PBE0-D3(BJ) on r²SCAN+rVV10 geometries predicts that one HF molecule in low-density amorphous SiO2 (remark: not checked against measurements; the glass is a bond-switching model) has an E_sol (most stable site, vs. free gas, < 0 if bound, median of 5 cells) of -0.41 eV.